Calculated properties

Cd2ZnS2Se (No. 44), (100)-oriented surface, 8.1 Å slab / PBEsol+D3(BJ) / E_vac − E_VBM 5.93 eV